First-principles data

Task: estimate the WC result for MgCdSe2 [Amm2, orthorhombic] (+0.5% (100) biaxial strain).
Answer: calculated minimum vertical band gap 1.270 eV

Q: What does HSE06 give for hcp iron (+2.4% shear, axes [11-20] and [1-100])?
A: The mean density of states in a window of roughly ±0.2 eV centred on EF is 0.818 states/eV per atom, the average band velocity magnitude at EF is 5.162 10⁵ m/s, the elastic strain energy is 4.354 meV per atom and the shear stress is 5.769 GPa.

Q: What does rev-vdW-DF2 give for tungsten diselenide [P-6m2, hexagonal] (+3% (0001) biaxial strain)?
A: The effective mass of electrons is 0.47 mₑ.

Task: estimate the r2SCAN result for Cd2BiPO6 [Cmc21, orthorhombic].
Answer: ΔEf -1.83 eV per atom